Simulation summary

* ZrTi2Sn2Se10, sheet: r2SCAN+rVV10 electron affinity χ 5.45 eV